DFT results

Q: What does r²SCAN give for a random alloy of Mn0.5In0.5Pd3 [I4/mmm]?
A: The average magnitude of the local Mn spin moment (atomic spheres) is 4.23 μB.